First-principles data

compound; space group; functional; calculated electronic band gap [eV]; expt.
BaPbF4; P4/mmm; hybrid DFT (HSE06); 5.3; -
tetragonal Sr4Bi2O; I4/mmm; hybrid DFT (HSE06); 1.4; -
orthorhombic SrZnB4; Cmmm; r2SCAN+rVV10; 0.0; -
orthorhombic Fe2Nb2O7; Imm2; r2SCAN+U; 1.3; -
orthorhombic BeIF; Cmc2_1; HSE06+D3; 5.8; -
triclinic MnTiO2F4; P1; r2SCAN+U; 1.7; -
tetragonal Na5(CN)(CN2)2; I4mm; hybrid DFT (HSE06); 4.6; -
orthorhombic LuNiAl2; Cmcm; DFT-PBE; 0.0; -
AgBa2GaO5; P4/mmm; DFT (r2SCAN); 0.0; -
hexagonal Cs2PtH2; P6_3/mmc; HSEsol; 3.0; -
defect chalcopyrite zinc aluminum telluride; -; HSEsol; 2.4; -
As4TeSe5; Cm; hybrid DFT (HSE06); 1.8; As2Se2.5Te0.5 (alloy, amorphous): optical gap = 1.13 eV (298 K, photon energy where absorption coefficient is about 8 cm-1, optical transmission)